Simulation summary

Formula  Symmetry  Method  G [GPa]  Tensile modulus [GPa]
Sr5Pt2CuAgSb4Cl2  No. 160  r2SCAN+rVV10  26  66
CuMg8Hg6MoTe16  No. 8  r2SCAN+rVV10  12  33